First-principles data

- 4H-carborundum, Pt-on-Si substitution (Pt_Si), 4H polytype, charge -2, spin 1, on the hexagonal site of Si, about C3v symmetry, nucleus: Pt with 4 C at 2.09 to 2.13 Å, part of the defect and with the most spin: HSE (remark: transition-metal guests' couplings missed their lab check; the ground state is unsure; much of the isotropic part may be the PAW potential's error; the orbital term is left out, and may be large) average of the three principal values of the ¹⁹⁵Pt hyperfine tensor -458 MHz